r2SCAN run on Nd3P2Te (P-3m1) finished: average volume per atom = 28 Å3/atom
r2SCAN+rVV10 run on Sb3Y3Zr2 (P63/mcm, hexagonal) finished: average volume per atom = 25 Å3/atom